Calculated properties

r2SCAN+rVV10 predicts that the (102) surface plane of YAsTe (#62) (outermost layer half a layer of As, subsurface As and, on the other side, outermost layer half a layer of As, subsurface Te) has a mean surface energy of 0.93 J/m² and a mean tensile surface stress averaged over directions of 0.9 N/m.
r2SCAN+rVV10 gives the (001) surface of In5Bi2Te (Cm) (ending in 2 Bi over In and, on the other side, ending in In over Te) a mean surface energy of 0.41 J/m² and a mean tensile surface stress averaged over directions of 0.7 N/m.
DFT (r2SCAN) gives the (011) surface plane of Y4Pd3Si (#25) (outermost layer Pd, subsurface Pd and Y and, on the other side, outermost layer Y, subsurface Y, Pd and Si) a mean surface energy of 1.52 J/m² and a mean tensile surface stress averaged over directions of 1.0 N/m.
DFT (r2SCAN) predicts that the (001) surface plane of CuAu-ordered Ga2AsP (#115) (outermost layer half a layer of Ga, subsurface P and, on the other side, outermost layer half a layer of Ga, subsurface As) has a mean surface energy of 1.10 J/m², an empty surface states below conduction bottom of 0.48 eV and a mean tensile surface stress averaged over directions of -0.1 N/m.
DFT (r2SCAN) predicts that the (021) surface of Sc9Te2 (Cmc21) (ending in Sc over Sc and 3 Sc and, on the other side, ending in 2 Sc over 2 Sc) has a mean surface energy of 1.08 J/m² and a mean tensile surface stress averaged over directions of 0.8 N/m.
DFT (r2SCAN) predicts that the (110) surface plane of L12 Fe3Ga (#221) (outermost layer FeGa, subsurface 2 Fe and, on the other side, outermost layer 2 Fe, subsurface FeGa) has a mean surface energy of 2.30 J/m² and a mean tensile surface stress averaged over directions of 1.4 N/m.
DFT (r2SCAN) gives the (0001) surface plane of Ca2MnIr3 (#166) (outermost layer Mn, subsurface Ca and, on the other side, outermost layer Ca, subsurface 3 Ir) a mean surface energy of 1.39 J/m² and a mean tensile surface stress averaged over directions of 2.8 N/m.
DFT (r2SCAN) gives the (010) surface plane of GaAl4P5 (#44) (outermost layer GaP, subsurface AlP and, on the other side, outermost layer AlP, subsurface AlP, AlP and AlP) a mean surface energy of 0.96 J/m², an empty surface states below conduction bottom of 0.47 eV and a mean tensile surface stress averaged over directions of 0.6 N/m.
DFT (r2SCAN) predicts that the (100) surface plane of Sc5ZrNi4 (#123) (outermost layer ZrNi4, subsurface 5 Sc and, on the other side, outermost layer 5 Sc, subsurface ZrNi4) has a mean surface energy of 1.84 J/m² and a mean tensile surface stress averaged over directions of 0.9 N/m.
DFT (r2SCAN) gives the (0001) surface plane of Zr3CN2 (#164) (outermost layer N, subsurface Zr and, on the other side, outermost layer Zr, subsurface C) a mean surface energy of 2.78 J/m² and a mean tensile surface stress averaged over directions of -2.8 N/m.
DFT (r2SCAN) predicts that the (310) surface of PdO2 (P42/mnm) (ending in O over half a plane of Pd, O, O, O and 2 Pd and, on the other side, ending in O over half a plane of Pd, O and O) has a mean surface energy of 1.32 J/m² and a mean tensile surface stress averaged over directions of 1.8 N/m.
DFT (r2SCAN) gives the (101) surface plane of MgIr4ZnGa2 (#123) (outermost layer half a layer of Ir, subsurface 2 Ga and, on the other side, outermost layer half a layer of Ir, subsurface MgZn) a mean surface energy of 2.40 J/m² and a mean tensile surface stress averaged over directions of 2.6 N/m.
DFT (r2SCAN) predicts that the (001) surface plane of Ba2Ca3Mg2 (#65) (outermost layer CaMg2, subsurface Ba2Ca2 and, on the other side, outermost layer Ba2Ca2, subsurface CaMg2) has a mean surface energy of 0.50 J/m² and a mean tensile surface stress averaged over directions of 0.4 N/m.
r2SCAN+rVV10 predicts that the (111) surface plane of Ag2HgSnTe2S2 (#42) (outermost layer half a layer of Hg, subsurface S and, on the other side, outermost layer half a layer of Hg, subsurface Te) has a mean surface energy of 0.36 J/m² and a mean tensile surface stress averaged over directions of -0.1 N/m.
DFT (r2SCAN) gives the (110) surface plane of Sc3ZrO (#8) (outermost layer half a layer of Sc, subsurface ScZr and, on the other side, outermost layer half a layer of Sc, subsurface O) a mean surface energy of 1.49 J/m² and a mean tensile surface stress averaged over directions of 0.7 N/m.
DFT (r2SCAN) predicts that the (001) surface of Y2FeGaC (P4/mmm) (ending in Y2C over FeGa and, on the other side, ending in FeGa over Y2C) has a mean surface energy of 1.69 J/m² and a mean tensile surface stress averaged over directions of 0.8 N/m.
DFT (r2SCAN) gives the (10-11) surface plane of SrSbAsO6 (#149) (outermost layer 2 O, subsurface Sb and, on the other side, outermost layer O, subsurface O and As) a mean surface energy of 0.86 J/m², a filled surface states above valence top of 0.89 eV and a mean tensile surface stress averaged over directions of 1.0 N/m.
DFT (r2SCAN) gives the (100) surface plane of CoPd3Cu2 (#123) (outermost layer CoCu2, subsurface 3 Pd and, on the other side, outermost layer 3 Pd, subsurface CoCu2) a mean surface energy of 1.81 J/m² and a mean tensile surface stress averaged over directions of 1.4 N/m.
r2SCAN+rVV10 gives the (021) surface plane of Ba2YGaTe5 (#36) (outermost layer half a layer of Te, subsurface Te and Ba2Te and, on the other side, outermost layer half a layer of Te, subsurface Te and Ba) a mean surface energy of 0.71 J/m² and a mean tensile surface stress averaged over directions of 0.0 N/m.
DFT (r2SCAN) predicts that the (001) surface of LaRh2Ga2 (P4/nmm) (ending in Ga over 2 Rh and, on the other side, ending in La over Rh) has a mean surface energy of 1.45 J/m² and a mean tensile surface stress averaged over directions of 1.5 N/m.
r2SCAN+rVV10 gives the (100) surface plane of La4As3 (#220) (outermost layer As, subsurface 2 La and, on the other side, outermost layer 2 La, subsurface 2 As) a mean surface energy of 1.13 J/m² and a mean tensile surface stress averaged over directions of 0.3 N/m.
DFT (r2SCAN) gives the (0001) surface plane of CrTi3S6 (#148) (outermost layer Cr, subsurface 3 S and, on the other side, outermost layer 3 S, subsurface Ti) a mean surface energy of 0.68 J/m² and a mean tensile surface stress averaged over directions of -0.5 N/m.
r2SCAN+rVV10 predicts that the (211) surface of zinc-blende MgSe (F-43m) (ending in half a plane of MgSe over MgSe) has a mean surface energy of 0.86 J/m², a filled surface states above valence top of 1.75 eV and a mean tensile surface stress averaged over directions of -0.1 N/m.
DFT (r2SCAN) gives the (010) surface plane of α-zinc molybdate (outermost layer half a layer of O, subsurface ZnMoO (out of Zn2MoO2), half a layer of O and 3 O and, on the other side, outermost layer half a layer of O, subsurface ZnO (out of Zn2MoO2), Mo, O, half a layer of O and 2 O) a mean surface energy of 0.41 J/m² and a mean tensile surface stress averaged over directions of 0.9 N/m.
DFT (r2SCAN) gives the (100) surface of Y5Rh2In4 (Pbam) (ending in Y over In, Rh, Y, Rh, In, Y, In and Y and, on the other side, ending in In over 2 Y) a mean surface energy of 1.24 J/m² and a mean tensile surface stress averaged over directions of 0.5 N/m.
DFT (r2SCAN) gives the (001) surface of BeZnGe2As4 (I-42m) (ending in BeZn over 2 As and, on the other side, ending in 2 As over 2 Ge) a mean surface energy of 0.90 J/m² and a mean tensile surface stress averaged over directions of 0.8 N/m.
DFT (r2SCAN) predicts that the (100) surface plane of cobalt disilicide (#64) (outermost layer 2 Si, subsurface Co and, on the other side, outermost layer Co, subsurface 2 Si) has a mean surface energy of 2.39 J/m² and a mean tensile surface stress averaged over directions of 1.8 N/m.
DFT (r2SCAN) gives the (010) surface plane of YCuO3 (#62) (outermost layer half a layer of O, subsurface Cu and, on the other side, outermost layer half a layer of O, subsurface YO) a mean surface energy of 1.80 J/m² and a mean tensile surface stress averaged over directions of 2.4 N/m.
r2SCAN+rVV10 predicts that the (110) surface of Cd4TeSe3 (P-43m) (ending in Cd2TeSe over Cd2Se2 and, on the other side, ending in Cd2Se2 over Cd2TeSe) has a mean surface energy of 0.43 J/m² and a mean tensile surface stress averaged over directions of 0.3 N/m.
DFT (r2SCAN) gives the (001) surface of Nb4Mo3Ru (Pmmm) (ending in NbRu over NbMo and, on the other side, ending in NbMo over NbMo and NbMo) a mean surface energy of 2.65 J/m² and a mean tensile surface stress averaged over directions of 2.9 N/m.
DFT (r2SCAN) gives the (10-11) surface plane of NiAuIn2 (#164) (outermost layer In, subsurface Au and, on the other side, outermost layer Ni, subsurface In) a mean surface energy of 1.07 J/m² and a mean tensile surface stress averaged over directions of 0.4 N/m.
DFT (r2SCAN) gives the (001) surface plane of Ba2Ag4In3Sn (#115) (outermost layer In, subsurface 2 Ag and, on the other side, outermost layer Ba, subsurface Ag) a mean surface energy of 0.79 J/m² and a mean tensile surface stress averaged over directions of 0.1 N/m.